First-principles data

| compound | space group | case | functional | remark | result | experimental value |
|---|---|---|---|---|---|---|
| hexagonal RaSrAs₂ | P-6m2 | - | r²SCAN+rVV10 | - | volume 35.0 Å³/atom | - |
| orthorhombic SrAl₂Se₄ | Cccm | - | r²SCAN with independent particles and G0W0's gap, where absorption reaches 1 per μm | by direct transitions alone, 0.12 eV above the indirect gap | photon energy at which absorption reaches 1 per μm 4.86 eV | - |
| beta-Li₃Sb | - | - | r2SCAN | - | density 3.38 g/cm³; energy above competing phases 10 meV/atom; cohesive energy 2.55 eV/atom | density = 3.34 g/cm³ (β, X-ray density) |
| Sb2S3 | P21/m | - | r²SCAN+rVV10 | - | density 4.57 g/cm³; energy above competing phases 6 meV/atom; cohesive energy 3.28 eV/atom | Sb2S3 (Pnma): density = 4.562 g/cm³, cohesive energy = 3.12 eV per atom (heats of formation) |
| Rb4GeSi2Te6 | P1 | - | r2SCAN | - | volume 39.7 Å³/atom | - |
| hexagonal SmIr₃B₂ | P6/mmm | - | isotropic Eliashberg theory in r²SCAN | - | superconducting temperature by isotropic Eliashberg theory in r2SCAN 4.7 K | - |
| tetragonal TlPbSeCl | P4/nmm | - | r²SCAN+rVV10 | - | calculated least direct gap 1.29 eV | - |
| cubic ordered TlI₀.₂₅Br₀.₇₅ | Im-3m | - | r²SCAN+rVV10 | - | volume 32.3 Å³/atom | - |
| orthorhombic MoAl₃B₈ | Fmmm | - | a learned potential, quasi-harmonic to first order, on a structure that the potential relaxed and DFT didn't | - | mean linear thermal expansion at 300 K by a learned potential 8.7 10⁻⁶/K; mean linear thermal expansion from 300 to 1000 K by a learned potential 11.0 10⁻⁶/K; mean Grüneisen parameter at 300 K by a learned potential 1.81; thermal pressure coefficient at 300 K by a learned potential 5.55 MPa/K; thermal expansion along a at 300 K by a learned potential 6.1 10⁻⁶/K; thermal expansion along b at 300 K by a learned potential 6.3 10⁻⁶/K | - |
| trigonal Pb₃InS₃Br | P3m1 | - | r²SCAN with spin-orbit coupling | - | spin splitting at the valence edge in r2SCAN 0.000 meV; Rashba coefficient of the valence edge in r2SCAN 0.39 eV Å; share of the valence edge's spins on one axis in r2SCAN 50 %; spin splitting at the conduction edge in r2SCAN 89 meV; Rashba coefficient of the conduction edge in r2SCAN 1.53 eV Å | - |
| CaP | P-62m | - | r2SCAN | - | calculated band gap 0.61 eV | - |
| rhombohedral Na₄BaTe₂ | R3m | - | r²SCAN+rVV10 | - | energy of formation -1.01 eV/atom | - |
| hexagonal ZrNbRh₆ | P6₃/mmc | - | r2SCAN | - | density 11.25 g/cm³; energy above competing phases 13 meV/atom; cohesive energy 6.24 eV/atom; states at Fermi level 0.71 per eV per atom | - |
| tetragonal TaB | I4₁/amd | - | r2SCAN | - | energy of formation -0.86 eV/atom | - |
| langasite-type La₃Ga₅SnO₁₄ | - | - | r2SCAN | - | energy of formation -2.65 eV/atom | - |
| orthorhombic Nb₂BN | Cmcm | - | PBEsol | - | rise of pressure for each kelvin at fixed volume and 300 K by PBEsol 5.18 MPa/K | - |
| rhombohedral ZnAl₃ZrN₅ | R3m | start: r²SCAN | GW (G0W0@r²SCAN) | - | calculated band gap 2.63 eV | - |
| orthorhombic GeH₂I₂ | Fmm2 | - | r²SCAN+rVV10 | - | net moment 0.00 μB/atom | - |
| hexagonal ordered Ta₁.₅Nb₁.₅Te₄ | P-6 | - | r²SCAN+rVV10 | - | spin polarisation of the current, negative for the minority spin 0.0 %; root-mean-square Fermi velocity 2.58 10⁵ m/s; lowest plasma frequency of any direction 0.57 eV; resistivity times mean free path 43.6 10⁻¹⁶ Ω m²; resistivity times mean free path, along the best axis 16.0 10⁻¹⁶ Ω m²; resistivity times mean free path, along the worst axis 317.0 10⁻¹⁶ Ω m² | - |
| tetragonal BaAc₂Te₄ | I-42d | - | r²SCAN+rVV10 | - | energy of formation -2.01 eV/atom | - |
| orthorhombic SrAlHO₂ | Pmma | - | r2SCAN | - | net moment 0.00 μB/atom | - |
| ZnGe4S5 | P3m1 | carriers: electrons | HSE06 with spin-orbit coupling where it matters | - | mean electron mass 0.42 m_e | - |
| cubic In₂S₃ | Ia-3 | - | r2SCAN | - | electronic permittivity 7.21 | In2S3 (β, I41/amd): electronic permittivity = 6.5 (300 K, n-type) |
| CaO | - | - | r2SCAN | - | energy of formation -3.22 eV/atom | formation enthalpy = -151.9 kcal/mol (rock-salt, 298 K) |
| ice XI (H₂O) | - | - | a switching path (energies and Berry phases in r²SCAN+rVV10) | - | ideal switching field 107.1 MV/cm | - |
| Zr2PbC | P63/mmc | - | r²SCAN, for the best-conducting or the mean polarisation | - | energy of the lowest plasmon for the best-conducting or the mean polarisation 15.76 eV | - |
| cubic Zr₃Pd₄As₄ | P-43m | - | r²SCAN+rVV10 | - | density 7.51 g/cm³; energy above competing phases 158 meV/atom; cohesive energy 5.15 eV/atom | - |
| anti-Ruddlesden–Popper Ca₄Bi₂O | - | - | r2SCAN | - | electronic permittivity 8.69; lowest optical vibration at Γ 54 cm⁻¹; highest vibration at Γ, with the longitudinal shift 364 cm⁻¹; mean frequency of the polar vibrations 62 cm⁻¹ | - |
| monoclinic Cu₂Al₂Si₃P₇ | C2 | temperature: 1200 | PET-MAD, by classical dynamics at 300 K | - | linear thermal expansion at 300 K in dynamics under a universal potential 6.5 10⁻⁶/K | - |
| orthorhombic CNBr | Pmmn | - | HSE06 | - | calculated band gap 6.35 eV | - |
| α-GeTe | - | - | rev-vdW-DF2 | - | net moment 0.00 μB/atom | - |
| orthorhombic Rb₂PtAs₂ | Cmcm | - | r2SCAN | - | electronic permittivity 7.40 | - |